Calculated properties

When Ni deposition on an Ni(111) substrate by thermal ALD with sequential exposures to Ni(CH₂CHCH₂)₂ and then O₃ (doses: 10 Pa for 2 s then 100 Pa for 10 s, with 5 s purges) is calculated with a mean-field microkinetic model on r²SCAN+rVV10//rev-vdW-DF2 (worse than guessing on published processes) (remark: this model missed its lab check; the growth of metal is probably false, as such processes give oxides; the model has no sink for the precursor's carbon, so any that stays limits growth; saturation is unsure, as dense layers rebuild the surface; unlimited, CVD-like growth from an endless supply of gas, with solid C favoured), the net Ni deposition per ALD cycle at 400 °C is 5.3 atoms/nm².